crystal, symmetry, method, r2SCAN high-frequency relative permittivity
O2Sr, "R-3, no. 148", DFT (r2SCAN), 2.39
NaNbO3, "Cmcm, no. 63", DFT (r2SCAN), 4.71